Compound	Symmetry	Theory	Result
Al3ClNa4O12Si3	P63	DFT-r2SCAN	electronic permittivity 2.08; lowest optical vibration at Γ 45 cm⁻¹; highest vibration at Γ, with the longitudinal shift 1144 cm⁻¹; mean frequency of the polar vibrations 193 cm⁻¹
AsNiSb	Cc	DFT-r2SCAN	electronic permittivity 26.80; lowest optical vibration at Γ 62 cm⁻¹; highest vibration at Γ, with the longitudinal shift 299 cm⁻¹
BiClO2Sr	P4/mmm	DFT-r2SCAN	electronic permittivity 4.36
scandium chromium oxide (Sc2Cr3O12)	Ia-3d	DFT-r2SCAN	electronic permittivity 3.80; lowest optical vibration 52 cm⁻¹; highest vibration at Γ, with the longitudinal shift 1038 cm⁻¹; largest principal refractive index 1.95; largest principal Born charge of Sc 6.67 e
sodium copper tin sulfide (Na3CuSn2S6)	P63	DFT-r2SCAN	electronic permittivity 6.47; lowest optical vibration 36 cm⁻¹; highest vibration at Γ, with the longitudinal shift 332 cm⁻¹; largest principal refractive index 2.72; mean Born charge of Sn 3.84 e
C4N4PtZn	I-4m2	DFT-r2SCAN	electronic permittivity 2.94; lowest optical vibration at Γ 68 cm⁻¹; highest vibration at Γ, with the longitudinal shift 2281 cm⁻¹
AsN3O4Y2	C2	DFT-r2SCAN	electronic permittivity 3.58
BeO6P2	C2221	DFT-r2SCAN	electronic permittivity 2.20
lithium beryllium bromide (LiBeBr3)	C2221	DFT-r2SCAN	electronic permittivity 2.96
radium palladium zirconium oxide (Ra2PdZrO6)	Fm-3m	DFT-r2SCAN	electronic permittivity 6.82; lowest optical vibration 103 cm⁻¹; highest vibration at Γ, with the longitudinal shift 700 cm⁻¹; largest principal refractive index 2.61; largest principal Born charge of Zr 7.91 e
sodium lanthanum titanium oxide (Na2La2Ti3O10)	I4/mmm	DFT-r2SCAN	electronic permittivity 4.64; lowest optical vibration 51 cm⁻¹; highest vibration at Γ, with the longitudinal shift 923 cm⁻¹; polar coupling factor 1/ε∞ − 1/ε0 0.207
NaZnP	P4/nmm	DFT-r2SCAN	electronic permittivity 7.83